Task: estimate the r²SCAN result for the vacancy–Si complex (Vac_In–Si_In) in InP (defect charge of -2) (remark: such values missed their lab check, which had only other elements; one k-point can split like atoms by about 0.3 eV).
Answer: initial-state P 2p BE shift vs. pristine bulk (one atom, 4.2 Å from defect center) 0.05 eV, In 3d binding-energy shift from the defect-free crystal in the initial-state approximation (average of 4 atoms 5.4 Å from the defect center) -0.65 eV and initial-state In 3d BE shift vs. pristine bulk (one atom, 6.1 Å from defect center) -0.63 eV